First-principles data

Task: estimate the LDA result for MoN2Ti [#164] (+1.5% biaxial strain parallel to (0001)).
Answer: mean atomic volume 9.7 Å3/atom

Q: What does GGA-PBE give for HfO5W [#31]?
A: The computed lowest direct band-gap energy E_dir is 1.086 eV.